Sn2Te (P21/m, no. 11) was studied in HSE06, where its calculated band gap equals 0.00 eV.
Within HSEsol+SOC, a (110)-oriented surface of NbRu5Al4 (P4/mmm, no. 123) (slab thickness = 4.3 Å) is found to have a calculated band gap of 0.00 eV.
Within r2SCAN, Y3Al (Pm-3m, no. 221) is found to have a calculated band gap of 0.00 eV.
Within HSE06, a (010)-oriented surface of IrPdSi2 (P21/m, no. 11) (slab thickness = 7.0 Å) is found to have a calculated band gap of 0.00 eV.
Within HSE06, a (11-20)-oriented surface of NaGeBiTe3 (P3m1, no. 156) (slab thickness = 6.5 Å) is found to have a calculated band gap of 1.05 eV.
A (100) film of Hf3Al2 (about 11 Å thick, with In for the outermost Al) was studied in HSE06, where its calculated band gap equals 0.00 eV.
Li2YLuS4 (I-4m2) was studied in TPSSh, where its calculated band gap equals 2.56 eV.
Within r2SCAN, the (001) surface of LaAu4 (I4/mmm) (7.2 Å film) is found to have a calculated band gap of 0.00 eV.
A (10-11)-oriented surface of Ti2In2N (R-3m, no. 166) (slab thickness = 8.1 Å) was studied in HSE06, where its calculated band gap equals 0.00 eV.
Within HSE06, SrMoO4 (Cmcm, no. 63) is found to have a calculated band gap of 5.64 eV.
Within AM05, Sc2Pd2Ge (C2/c, no. 15) is found to have a calculated band gap of 0.00 eV.
Within HSE06, a (110)-oriented surface of Y2Nb2C3 (C2/m, no. 12) (slab thickness = 9.7 Å) is found to have a calculated band gap of 0.00 eV.
Within HSE12, CdZn2STe2 (P3m1, no. 156) is found to have a calculated band gap of 1.86 eV.
GaAlSeS (P-3m1, no. 164) was studied in HSE06+D3 (remark: doubtful: the cells may differ in a second way, such as a distortion that only some of them made, so their differences needn't come from the stated change), where its calculated band gap equals 2.07 eV.
Within PBEsol+D3(BJ), BeAs2 (P21/c) is found to have a calculated band gap of 0.73 eV.
Within PBEsol, Pd2Ni (P-1, no. 2) is found to have a calculated band gap of 0.00 eV.
A (11-20)-oriented surface of Ir3Pt (R-3m, no. 166) (slab thickness = 8.2 Å) was studied in r²SCAN+rVV10, where its calculated band gap equals 0.00 eV.
Within WC, a (10-10)-oriented surface of Sc3Ru3Ge2Si (P-62m, no. 189) (slab thickness = 17.9 Å) is found to have a calculated band gap of 0.00 eV.
Within HSE06, a (100)-oriented slab of WPd3 (~9 Å slab cut parallel to {0001} of the hexagonal parent structure, with Au occupying the outermost Pd sites) is found to have a calculated band gap of 0.00 eV.
A (100)-oriented surface of Ti6RuFe (I4/mmm, no. 139) (slab thickness = 6.3 Å) was studied in HSE06, where its calculated band gap equals 0.00 eV.
Within HSE06, the (010) surface of Y3Si (Pnma) (13.6 Å film) is found to have a calculated band gap of 0.00 eV.
Within HSE06, Ra2NaAg3Si2S8 (P2, no. 3) is found to have a calculated band gap of 2.50 eV.
Within rVV10, a (100)-oriented surface of LiCdPSe4 (I-4, no. 82) (slab thickness = 15.4 Å) is found to have a calculated band gap of 1.84 eV.
A (001)-oriented surface of scheelite-type LiScF4 (slab thickness = 12.5 Å) was studied in HSE12s, where its calculated band gap equals 9.20 eV.
A (100)-oriented surface of CrB (Cmcm, no. 63) (slab thickness = 8.7 Å) was studied in HISS, where its calculated band gap equals 0.00 eV. In the lab, bulk CrB (orthorhombic, Bf type, Cmcm) shows a band gap of 0 eV (metallic, no gap).
Within PBEsol, a (110)-oriented surface of RbNbS3 (Cmc21, no. 36) (slab thickness = 12.2 Å) (remark: doubtful: the cells may differ in a second way, such as a distortion that only some of them made, so their differences needn't come from the stated change) is found to have a calculated band gap of 0.31 eV.
Cs2CuMnCl6 (I4/mmm) was studied in PBEsol+DMFT, where its calculated band gap equals 0.92 eV.
A sheet of USbAsO6 (Cm) (2 layers) was studied in HLE16, where its calculated band gap equals 0.38 eV.
Within HISS, a (11-20)-oriented surface of PtNi3Al6 (P3m1, no. 156) (slab thickness = 8.1 Å) is found to have a calculated band gap of 0.00 eV.
Within PBEsol, a (110)-oriented surface of ZrPdNiSn (F-43m, no. 216) (slab thickness = 9.1 Å) is found to have a calculated band gap of 0.00 eV.
VSnS4 (Pmn21, no. 31) was studied in BEEF-vdW, where its calculated band gap equals 0.00 eV.
Within r2SCAN, V2Zn3HgGa2 (Fmmm, no. 69) is found to have a calculated band gap of 0.00 eV.